Calculated properties

Q: What does PBEsol give for InGaO3 (indium gallium oxide) in R3c, no. 161?
A: The incompressibility is 176 GPa.

Q: What does PET-OMAD-S (machine-learned potential) give for TaWMo3N5 in P3m1?
A: The incompressibility is 333 GPa.